Computed values

## Zr3TaC2 in P-3m1
r2SCAN meta-GGA results
mixing energy relative to Ta2C and Zr2C in the P-3m1 structure: 36.55 meV per atom